Within r²SCAN+rVV10, R-3m Bi2Te3(0001) on F-43m AlSb(111)B is found to have a work of separation of 0.284 J/m², a shortest distance across of 3.72 Å and an interface dipole of -0.164 eV. Within r²SCAN, Y2Fe2C3 (yttrium iron carbide) (C2/m) is found to have a shear modulus of 66 GPa and a Young's modulus of 170 GPa. Within HSE06 + spin-orbit coupling, Al0.125Ga0.875N/In0.125Al0.375Ga0.5N on GaN(0001) is found to have an electron barrier from the first layer into the second of -0.102 eV and a calculated first layer's gap of 3.47 eV. Within r²SCAN+rVV10, cubic PtAl(110)/rhombohedral Ba2BiSbO6(11-20) (remark: this method failed a lab check: work of separation) is found to have a work of separation of 2.14 J/m². the monoclinic TaSb2(20-1)/rock-salt MgO(100) interface was studied in r²SCAN+rVV10 with HSE06 band edges (remark: this method failed a lab check: a barrier's change between two metals on one substrate), where its electron barrier equals 4.77 eV and its hole barrier equals 1.92 eV. Within a dielectric-dependent hybrid + spin-orbit coupling, the YInO3–YLuO3 heterointerface, coherently strained to (001)-oriented BaSn0.5Ti0.5O3 is found to have a hole barrier from the first layer into the second of -0.409 eV, a calculated first layer's gap of 4.72 eV and a calculated second layer's gap of 6.36 eV. Within r²SCAN with HSE06 band edges, Mg in contact with InAs(001) (remark: this method failed a lab check: a barrier's change between two contacts on one III–V crystal; this method failed a lab check: a barrier's change between two nitrides or other such compounds on Si or Ge) is found to have an electron barrier of -0.723 eV and a hole barrier of 0.973 eV. the cubic BAs(110)/NaCl-type HoN(100) heterojunction, fit 2 was studied in r²SCAN+rVV10 with HSE06 band edges (remark: 4f levels left out), where its valence offset (film less substrate) equals -0.557 eV and its conduction offset (film less substrate) equals 0.367 eV. Within r²SCAN, the Ta-Mo-Fe compound Ta4Mo3Fe (Pmmm) is found to have a density of 13.75 g/cm³, an energy above competing phases of 29 meV/atom, a cohesive energy of 6.82 eV/atom and a states at Fermi level of 0.53 per eV per atom. Fm-3m TaN(100) on P-6m2 WC(10-10) was studied in r²SCAN+rVV10, where its work of separation equals 4.62 J/m², its shortest distance across equals 2.01 Å and its contact potential equals -2.62 eV. Within r²SCAN+rVV10, face-centered cubic Ag(111)/β-BaO2H2(001) is found to have a shortest distance across of 2.38 Å and an interface dipole of 1.96 eV. Within r²SCAN+rVV10 with HSE06 band edges, the monoclinic XeF4(10-2)/orthorhombic CaZrO3(001) heterojunction is found to have a valence offset (film less substrate) of -1.89 eV and a conduction offset (film less substrate) of -2.88 eV. cubic AlAs(110)/hexagonal GaN(11-20) was studied in r²SCAN+rVV10, where its work of separation equals 1.43 J/m², its shortest distance across equals 1.84 Å and its interface dipole equals 0.106 eV. monolayer TiNBr stacked on monolayer CdPSe3 was studied in r²SCAN+rVV10, where its binding energy equals 11.3 meV/Å², its spacing equals 3.53 Å and its interface dipole equals 0.00883 eV. the orthorhombic CuSbS2(001)/wurtzite-stannite Cu2ZnSiS4(010) heterojunction was studied in r²SCAN+rVV10 with HSE06 band edges, where its valence offset (film less substrate) equals 0.150 eV and its conduction offset (film less substrate) equals -0.910 eV. Within r²SCAN+rVV10 with HSE06 band edges, P63/mmc InGaO3(0001) on Pnma Tl2BeF4(100) is found to have a valence offset (film less substrate) of -0.490 eV and a conduction offset (film less substrate) of -2.26 eV. rhombohedral KPrS2(10-14)/tetragonal CuInSe2(110) was studied in r²SCAN+rVV10, where its work of separation equals 0.546 J/m², its shortest distance across equals 2.20 Å and its interface dipole equals -1.25 eV. Within r²SCAN+rVV10 with HSE06 band edges, Pm-3m PdCu3(111) on P-3m1 CaMg2N2(0001) (remark: this method failed a lab check: a barrier's change between two metals on one substrate) is found to have an electron barrier of 2.52 eV and a hole barrier of 0.787 eV. Within r²SCAN+rVV10 with HSE06 band edges, the β-In2S3(001)/cubic AlP(100) heterojunction is found to have a valence offset (film less substrate) of 0.175 eV and a conduction offset (film less substrate) of -0.159 eV. tetragonal HgCdTe2(001) [zincblende (100)]/tetragonal Bi2OS2(001) was studied in r²SCAN+rVV10, where its work of separation equals 0.310 J/m², its shortest distance across equals 3.07 Å and its interface dipole equals 0.152 eV. P-3m1 SnSe2(0001) on Fddd Ag2SeO4(001) was studied in r²SCAN+rVV10, where its work of separation equals 0.364 J/m², its shortest distance across equals 2.93 Å and its interface dipole equals -0.585 eV. I4/mmm In(101) on P63/mmc Ti2AlN(0001), fit 2 was studied in r²SCAN+rVV10, where its work of separation equals 2.85 J/m², its shortest distance across equals 2.76 Å and its contact potential equals -0.964 eV. Within HSE06 with spin-orbit coupling where it matters, at 300 K, Ca5Ga2As6 (calcium gallium arsenide) (Pbam) is found to have a density-of-states mass of the holes in HSE06 of 1.57 mₑ. Within r²SCAN+rVV10, Pm-3m PrMg(110) on Im-3m Nb(110) is found to have a work of separation of 2.64 J/m², a shortest distance across of 2.89 Å and a contact potential of -1.18 eV.